First-principles data

* Ba2Nb2NiO9Sr (space group P-3m1): a learned potential, on slabs that it relaxed and DFT didn't ⟨γ⟩_Wulff (MLIP-relaxed slabs, not DFT-relaxed) 1.23 J m-2, surface area share of the dominant form in the equilibrium morphology (slabs relaxed by ML potential, not DFT) 45 %, flatness of the equilibrium crystal shape from slabs relaxed with a machine-learning potential rather than DFT 1.13, elongation of the equilibrium crystal shape from slabs relaxed with a machine-learned potential rather than DFT 1, Wulff shape sphericity (MLIP-relaxed slabs, no DFT relaxation) 0.95
* Fe14SbSn9 (space group Amm2): r2SCAN meta-GGA (remark: the magnetic order is undecided) total magnetic moment per atom 1.61 μB per atom